Computed values

lithium magnesium arsenide Li₂MgAs₂ (R3̄m) / r2SCAN+rVV10 / gravimetric O₂ uptake in the first step: 8.5 %
CaCu₃GeTc₃O₁₂ (R3̄) / r2SCAN+U / calculated density: 6.38 g/cm³ / formation energy ΔEcp relative to the most competing phases: 15 meV atom⁻¹